[PBEsol on r2SCAN geometries] interstitial Zr in amorphous HfO2, mean over cells' lowest sites (remark: not checked against measurements; a learned potential made the glass; charge or spin leaves the guest in some cells; this method may prefer other sites; a charge between them is left out, as it didn't stay on the guest): transition level ε(+1/+3) measured from the VBM = 3.02 eV
[HSE06-D3(BJ)//r2SCAN+rVV10] F-covered monoclinic ZrO2(-111), 18.0 F atoms/nm², reaction Zr* + F* + Sn(acac)2(g) → Zr(acac)* + SnF(acac)(g) at a top Zr atom (originally bonded to 6 F; already out on the surface, 6.4 Å from its lattice site), in a rebuilt form of the surface, 1.33 nm² cell (remark: not checked against measurements; includes a rearrangement of the surface; the surface has many rebuilt forms, and lower ones may exist; the surface is metastable, as it has a lower form): reaction energy of the ligand's uptake = -1.25 eV
[harmonic transition-state theory on r2SCAN+rVV10//rev-vdW-DF2] reaction Si3H8* → SiH3SiH2* + SiH3* on Si-terminated PtSi(011) (axes b < a < c) precovered with 15.8 Si per nm², 1.58 nm² cell (remark: the same calculation in rev-vdW-DF2 missed its lab check on clean surfaces' barriers; the surface itself rearranges; the layer rearranges into a lower form than its reference; the search may have missed a lower arrangement of the layer): log10 of the reverse rate constant in s⁻¹ at 300 °C, per site at unit coverages = -9.6
[r2SCAN] cubic yttria, V_Y-mediated Ga_Y diffusion, path: the lowest for long-range travel, charge -3 (remark: a rival form or path lies close; not checked against measurements): migration volume (positive if pressure raises the barrier) = 8.8 Å3, strain derivative of the migration barrier for biaxial strain in the (001) plane (tensile positive), minimum over orientations = -151 meV/%, strain derivative of the migration barrier for biaxial strain in the (001) plane (tensile positive), maximum over orientations = 53 meV/%, min. dE_m/dε over orientations (uniaxial stress ∥ [110], tensile ε > 0) = -83 meV/%, highest change in migration barrier per unit tensile strain over all orientations, uniaxial stress along [110] = 126 meV/%